compound  functional  remark  result
non-crystalline Si0.7Ba0.2La0.1OxNy (N/(N+O) = 0.16)  r2SCAN+rVV10  a learned potential made the glass  mean Z*_Ba 2.68 e; mean Z*_La 3.88 e; mean Z*_N -2.21 e; mean Z*_O -1.89 e; mean Z*_Si 3.19 e
amorphous As10Ge9In8Te73  r2SCAN+rVV10  a learned potential made the glass  electronic dielectric constant 15.2; static permittivity ε_s 35.0
amorphous Zn58Sn42 oxide  r2SCAN+rVV10  a learned potential made the glass  Cahill minimum lattice thermal conductivity at 300 K 0.99 W m⁻¹ K⁻¹; high-temperature amorphous limit of thermal conductivity (Cahill–Pohl) 1.1 W m⁻¹ K⁻¹; longitudinal acoustic velocity 5.34 km/s; transverse sound speed c_T 2.68 km/s
non-crystalline Ge43Se40Si17  r2SCAN+rVV10  a learned potential made the glass; this method failed its lab check; its conductivities tend to be low  thermal conductivity (Allen-Feldman, 300 K) 0.226 W m⁻¹ K⁻¹; thermal diffusivity κ/(ρc) at 300 K 0.152 mm²/s
amorphous C67B28Si5 at 2.778 g/cm³  r2SCAN+rVV10  a learned potential made the glass  harmonic specific heat at 500 K 1.32 J g⁻¹ K⁻¹; harmonic specific heat at 600 K 1.48 J g⁻¹ K⁻¹
non-crystalline Si0.66B0.34 (2.258 g/cm3)  r2SCAN+rVV10  a learned potential made the glass; this method failed its lab check; its conductivities tend to be low  thermal conductivity (Allen-Feldman, 300 K) 0.709 W m⁻¹ K⁻¹; thermal diffusivity κ/(ρc) at 300 K 0.383 mm²/s
amorphous Si42Al35Y23 oxynitride with 11% N  DFT-HSE06  a learned potential made the glass  theoretical band gap E_g including band-tail states 4.828 eV
amorphous Ta92Nb8 oxide  r2SCAN+rVV10  a learned potential made the glass  Cahill minimum lattice thermal conductivity at 300 K 0.73 W m⁻¹ K⁻¹; high-temperature amorphous limit of thermal conductivity (Cahill–Pohl) 0.78 W m⁻¹ K⁻¹; longitudinal acoustic velocity 4.00 km/s; transverse sound speed c_T 2.17 km/s